DFT results

loss of one I atom from adsorbed SiBrI<sub>2</sub> to the surface, forming SiBrI* and I*, on Si-terminated WSi<sub>2</sub>(112) in the tetragonal phase by rev-vdW-DF2 (remark: not checked against measurements) -> energy change of the surface reaction, each species adsorbed on its own -0.50 eV